| compound | case | theory | ground-state partial charge on hafnium from Bader analysis [e] | change in Hf Bader charge relative to the perfect crystal [e] |
|---|---|---|---|---|
| monoclinic hafnium(IV) oxide | F incorporated on the O sublattice, charge +1, on the O site with 3 Hf at 2.04 to 2.14 Å, atom: Hf with 6 O at 2.04 to 2.22 Å and 1 F at 2.18 Å, 2.2 Å from the defect | r2SCAN | 2.67 | 0.02 |